First-principles data

Calculations on the protonolysis reaction RhF6 + (CH3)3CNH2 → Rh((CH3)3CNH)F5 + HF in the gas phase with transition-state theory with Eckart tunneling on PBE0-D3(BJ)//ωB97X-D3(BJ) (remark: the same calculation in ωB97M-V missed its lab check on rates; in ωB97M-V at 300 °C it's limited by collisions, so only an upper bound; overstated, as the saddle lies below the reactants) yield a log10 of the high-pressure-limit rate constant (cm³ molecule⁻¹ s⁻¹) at 100 °C of -9.5, a log10 of the high-pressure-limit rate constant (cm³ molecule⁻¹ s⁻¹) at 200 °C of -9.5, a log10 of the high-pressure-limit rate constant (cm³ molecule⁻¹ s⁻¹) at 300 °C of -9.4 and a log10 of the high-pressure-limit rate constant (cm³ molecule⁻¹ s⁻¹) at 400 °C of -9.4.
With transition-state theory with Eckart tunneling on PBE0-D3(BJ)//ωB97X-D3(BJ), we obtain for the protolytic elimination of CH3OH from Hf(CH3O)(NH2)3 + NH3 to form Hf(NH2)4 in the gas phase (remark: the same calculation in ωB97M-V missed its lab check on rates) a log10 of the high-pressure-limit rate constant (cm³ molecule⁻¹ s⁻¹) at 100 °C of -19.4, a log10 of the high-pressure-limit rate constant (cm³ molecule⁻¹ s⁻¹) at 200 °C of -17.8, a log10 of the high-pressure-limit rate constant (cm³ molecule⁻¹ s⁻¹) at 300 °C of -17.0 and a log10 of the high-pressure-limit rate constant (cm³ molecule⁻¹ s⁻¹) at 400 °C of -16.3.
Calculations on the gas-phase ligand exchange WH(CH3)5 + SiH4 → WH2(CH3)4 + SiH3CH3 with transition-state theory with Eckart tunneling on ωB97M-V//ωB97X-D3(BJ) (remark: not checked against measurements) yield a log10 of the high-pressure-limit rate constant (cm³ molecule⁻¹ s⁻¹) at 100 °C of -19.9, a log10 of the high-pressure-limit rate constant (cm³ molecule⁻¹ s⁻¹) at 200 °C of -18.8, a log10 of the high-pressure-limit rate constant (cm³ molecule⁻¹ s⁻¹) at 300 °C of -18.1 and a log10 of the high-pressure-limit rate constant (cm³ molecule⁻¹ s⁻¹) at 400 °C of -17.5.
With transition-state theory with Eckart tunneling on ωB97M-V//ωB97X-D3(BJ), we obtain for the protolytic elimination of CH4 from Al(CH3)2(OH) + H2O to form Al(CH3)(OH)2 in the gas phase (remark: this method missed its lab check on rates; overstated, as the saddle lies below the reactants) a log10 of the high-pressure-limit rate constant (cm³ molecule⁻¹ s⁻¹) at 100 °C of -13.2, a log10 of the high-pressure-limit rate constant (cm³ molecule⁻¹ s⁻¹) at 200 °C of -13.2, a log10 of the high-pressure-limit rate constant (cm³ molecule⁻¹ s⁻¹) at 300 °C of -13.2 and a log10 of the high-pressure-limit rate constant (cm³ molecule⁻¹ s⁻¹) at 400 °C of -13.2.
With transition-state theory with Eckart tunneling on PBE0-D3(BJ)//ωB97X-D3(BJ), we obtain for the gas-phase protolysis AlH(CH3)2 + PH3 → AlH(CH3)(PH2) + CH4 (remark: the same calculation in ωB97M-V missed its lab check on rates) a log10 of the high-pressure-limit rate constant (cm³ molecule⁻¹ s⁻¹) at 100 °C of -22.4, a log10 of the high-pressure-limit rate constant (cm³ molecule⁻¹ s⁻¹) at 200 °C of -20.6, a log10 of the high-pressure-limit rate constant (cm³ molecule⁻¹ s⁻¹) at 300 °C of -19.3 and a log10 of the high-pressure-limit rate constant (cm³ molecule⁻¹ s⁻¹) at 400 °C of -18.3.
Calculations on the gas-phase protolysis RuHCl3 + H2 → RuH2Cl2 + HCl with transition-state theory with Eckart tunneling on ωB97M-V//ωB97X-D3(BJ) (remark: this method missed its lab check on rates; a ground state's spin is unsure; needs a change of spin, so may be far slower; a path in another spin may be far faster) yield a log10 of the high-pressure-limit rate constant (cm³ molecule⁻¹ s⁻¹) for the singlet pathway at 100 °C of -19.9, a log10 of the high-pressure-limit rate constant (cm³ molecule⁻¹ s⁻¹) for the singlet pathway at 200 °C of -18.0, a log10 of the high-pressure-limit rate constant (cm³ molecule⁻¹ s⁻¹) for the singlet pathway at 300 °C of -16.8 and a log10 of the high-pressure-limit rate constant (cm³ molecule⁻¹ s⁻¹) for the singlet pathway at 400 °C of -15.9.
Calculations on the gas-phase protolysis Rh(EtCp)(cod) + CH3OH → Rh(CH3O)(cod) + EtCpH (EtCpH: 1-ethylcyclopentadiene, cod: 1,5-cyclooctadiene) with transition-state theory with Eckart tunneling on PBE0-D3(BJ)//ωB97X-D3(BJ) (remark: the same calculation in ωB97M-V missed its lab check on rates) yield a log10 of the high-pressure-limit rate constant (cm³ molecule⁻¹ s⁻¹) at 100 °C of -30.7, a log10 of the high-pressure-limit rate constant (cm³ molecule⁻¹ s⁻¹) at 200 °C of -26.5, a log10 of the high-pressure-limit rate constant (cm³ molecule⁻¹ s⁻¹) at 300 °C of -24.4 and a log10 of the high-pressure-limit rate constant (cm³ molecule⁻¹ s⁻¹) at 400 °C of -22.9.
With transition-state theory with Eckart tunneling on r²SCAN-D4//ωB97X-D3(BJ), we obtain for the ligand-exchange pathway from In(C2H5)F2 + Zn(C2H5)2 to In(C2H5)2F + Zn(C2H5)F in the gas phase (remark: not checked against measurements; overstated, as the saddle lies below the reactants; the pair may be trapped as a complex) a log10 of the high-pressure-limit rate constant (cm³ molecule⁻¹ s⁻¹) at 100 °C of -9.6, a log10 of the high-pressure-limit rate constant (cm³ molecule⁻¹ s⁻¹) at 200 °C of -10.3, a log10 of the high-pressure-limit rate constant (cm³ molecule⁻¹ s⁻¹) at 300 °C of -11.2 and a log10 of the high-pressure-limit rate constant (cm³ molecule⁻¹ s⁻¹) at 400 °C of -11.9.
With transition-state theory with Eckart tunneling on PBE0-D3(BJ)//ωB97X-D3(BJ), we obtain for the ligand-exchange reaction Co(tmeda)Cl2(g) + SiH2Cl2(g) → CoH(tmeda)Cl(g) + SiHCl3(g) (tmeda: tetramethylethylenediamine) (remark: not checked against measurements) a log10 of the high-pressure-limit rate constant (cm³ molecule⁻¹ s⁻¹) at 100 °C of -24.9, a log10 of the high-pressure-limit rate constant (cm³ molecule⁻¹ s⁻¹) at 200 °C of -23.1, a log10 of the high-pressure-limit rate constant (cm³ molecule⁻¹ s⁻¹) at 300 °C of -21.9 and a log10 of the high-pressure-limit rate constant (cm³ molecule⁻¹ s⁻¹) at 400 °C of -21.0.
Calculations on the gas-phase protolysis SiH2IOH + H2O → SiH2(OH)2 + HI with transition-state theory with Eckart tunneling on CCSD(T)//ωB97X-D3(BJ) (remark: the same calculation in ωB97M-V missed its lab check on rates; its basis overbinds saddles with such heavy atoms, so the barrier is probably too low) yield a log10 of the high-pressure-limit rate constant (cm³ molecule⁻¹ s⁻¹) at 100 °C of -21.5, a log10 of the high-pressure-limit rate constant (cm³ molecule⁻¹ s⁻¹) at 200 °C of -19.9, a log10 of the high-pressure-limit rate constant (cm³ molecule⁻¹ s⁻¹) at 300 °C of -18.8 and a log10 of the high-pressure-limit rate constant (cm³ molecule⁻¹ s⁻¹) at 400 °C of -18.0.
Calculations on the gas-phase protolysis Sc(Me-amd)3 + N2H4 → Sc(Me-amd)2(NH2NH) + HMe-amd (HMe-amd: N,N'-dimethylacetamidine, Me-amd: N,N'-dimethylacetamidinate) with transition-state theory with Eckart tunneling on PW6B95-D3(BJ)//ωB97X-D3(BJ) (remark: the same calculation in ωB97M-V missed its lab check on rates; overstated, as the saddle lies below the reactants) yield a log10 of the high-pressure-limit rate constant (cm³ molecule⁻¹ s⁻¹) at 100 °C of -14.5, a log10 of the high-pressure-limit rate constant (cm³ molecule⁻¹ s⁻¹) at 200 °C of -13.4, a log10 of the high-pressure-limit rate constant (cm³ molecule⁻¹ s⁻¹) at 300 °C of -13.6 and a log10 of the high-pressure-limit rate constant (cm³ molecule⁻¹ s⁻¹) at 400 °C of -13.8.
Calculations on the gas-phase abstraction MoCl4 + SiCl3 → MoCl3 + SiCl4 with transition-state theory with Eckart tunneling on ωB97M-V//ωB97X-D3(BJ) (remark: not checked against measurements; overstated, as the saddle lies below the reactants) yield a log10 of the high-pressure-limit rate constant (cm³ molecule⁻¹ s⁻¹) at 100 °C of -12.3, a log10 of the high-pressure-limit rate constant (cm³ molecule⁻¹ s⁻¹) at 200 °C of -13.0, a log10 of the high-pressure-limit rate constant (cm³ molecule⁻¹ s⁻¹) at 300 °C of -13.4 and a log10 of the high-pressure-limit rate constant (cm³ molecule⁻¹ s⁻¹) at 400 °C of -13.7.
With transition-state theory with Eckart tunneling on ωB97M-V//ωB97X-D3(BJ), we obtain for the ligand-exchange pathway from TiHF3 + SiH4 to TiH2F2 + SiH3F in the gas phase (remark: not checked against measurements) a log10 of the high-pressure-limit rate constant (cm³ molecule⁻¹ s⁻¹) at 100 °C of -25.7, a log10 of the high-pressure-limit rate constant (cm³ molecule⁻¹ s⁻¹) at 200 °C of -23.0, a log10 of the high-pressure-limit rate constant (cm³ molecule⁻¹ s⁻¹) at 300 °C of -21.2 and a log10 of the high-pressure-limit rate constant (cm³ molecule⁻¹ s⁻¹) at 400 °C of -19.9.
Calculations on the oxidative addition reaction IrH(PF3)3 + HCl → IrH2Cl(PF3)3 in the gas phase with transition-state theory with Eckart tunneling on r²SCAN-D4//ωB97X-D3(BJ) (remark: the same calculation in ωB97M-V missed its lab check on rates; may be far slower at low pressure) yield a log10 of the high-pressure-limit rate constant (cm³ molecule⁻¹ s⁻¹) at 100 °C of -12.2, a log10 of the high-pressure-limit rate constant (cm³ molecule⁻¹ s⁻¹) at 200 °C of -12.5, a log10 of the high-pressure-limit rate constant (cm³ molecule⁻¹ s⁻¹) at 300 °C of -12.7 and a log10 of the high-pressure-limit rate constant (cm³ molecule⁻¹ s⁻¹) at 400 °C of -12.8.
Calculations on the protolytic elimination of HCl from SiCl4 + HBr to form SiBrCl3 in the gas phase with transition-state theory with Eckart tunneling on ωB97M-V//ωB97X-D3(BJ) (remark: this method missed its lab check on rates) yield a log10 of the high-pressure-limit rate constant (cm³ molecule⁻¹ s⁻¹) at 100 °C of -37.3, a log10 of the high-pressure-limit rate constant (cm³ molecule⁻¹ s⁻¹) at 200 °C of -32.1, a log10 of the high-pressure-limit rate constant (cm³ molecule⁻¹ s⁻¹) at 300 °C of -28.6 and a log10 of the high-pressure-limit rate constant (cm³ molecule⁻¹ s⁻¹) at 400 °C of -26.2.
Calculations on the formation of Sn(SiF2CH3)(CH3)3 from Sn(CH3)4 and SiF2 via gas-phase insertion with transition-state theory with Eckart tunneling on CCSD(T)//ωB97X-D3(BJ) (remark: the same calculation in ωB97M-V missed its lab check on rates; may be far slower at low pressure; its basis overbinds saddles with such heavy atoms, so the barrier is probably too low) yield a log10 of the high-pressure-limit rate constant (cm³ molecule⁻¹ s⁻¹) at 100 °C of -26.2, a log10 of the high-pressure-limit rate constant (cm³ molecule⁻¹ s⁻¹) at 200 °C of -23.7, a log10 of the high-pressure-limit rate constant (cm³ molecule⁻¹ s⁻¹) at 300 °C of -22.0 and a log10 of the high-pressure-limit rate constant (cm³ molecule⁻¹ s⁻¹) at 400 °C of -20.8.